{"formula": "Y", "sg": "P63/mmc", "case": "cleavage on the (11-20) plane, cut between atomic planes 1.84 Å apart", "xc": "DFT (r2SCAN)", "remark": "a lower, probably false magnetic state was set aside", "rigid-body separation energy E_sep at a crack opening of 1.05 Å [J/m2]": 0.737, "rigid-body separation energy E_sep at a crack opening of 1.4 Å [J/m2]": 1.045, "rigid-body separation energy E_sep at a crack opening of 1.9 Å [J/m2]": 1.428, "rigid-body separation energy E_sep at a crack opening of 2.6 Å [J/m2]": 1.811, "rigid-body separation energy E_sep at a crack opening of 3.6 Å [J/m2]": 2.091, "rigid separation energy in the large-separation limit [J/m2]": 2.242}
{"formula": "amorphous HfO2 surface with OH at an areal density of 6.7 nm⁻²", "case": "adsorbed product of the step O-Hf(NEtMe)3* + H2O → O-Hf(NEtMe)2(OH)* + HNEtMe (earlier: Hf(NEtMe)4 binds at O-H and loses NEtMe as HNEtMe), at a coverage of 0.84/nm²", "xc": "r²SCAN on r²SCAN+rVV10 geometries", "remark": "one small patch, and a learned potential made the glass; the product may have lower forms", "vacuum level with the adsorbate relative to that of the adsorbate-free surface [eV]": 0.31}